Calculations on Ni2GeSi (Pmc21) (+0.8% uniaxial strain along [100]) with r2SCAN (remark: doubtful: the k-mesh, or the interpolation on it, may be too coarse) yield an average DOS within approximately ±0.2 eV of the Fermi level of 0.272 states/eV per atom.

Calculations on tetragonal Ga2CuPSe2 (I-4m2) with SevenNet-0 (machine-learned potential) yield a Voigt–Reuss–Hill shear modulus of 22.99 GPa, a polycrystalline Young's modulus (Hill) of 61.86 GPa, an elastic stiffness coefficient c11 of 100.2 GPa, an elastic stiffness coefficient c12 of 39.53 GPa, an elastic stiffness coefficient c13 of 56.91 GPa and an elastic stiffness coefficient c33 of 95.04 GPa.

With PBEsol, we obtain for PbCd3SeTe3 (Pmm2) (+0.5% biaxial strain in the (001) plane) an E(ε) − E(0) of 0.116 meV per atom and an avg. in-plane stress (+ = tension) of 0.144 GPa.

With optB88-vdW, we obtain for tetragonal CoIrSr2Si2 (P-4m2) a B_0 of 43 GPa.